Simulation summary

According to r²SCAN+rVV10, RbScCl3 [P63/mmc] has a mass density of 3.00 g/cm3, an energy relative to competing phases of 11 meV atom⁻¹, a cohesive energy of the solid of 4.11 eV atom⁻¹ and a N(E_F) of 0.34 per eV per atom.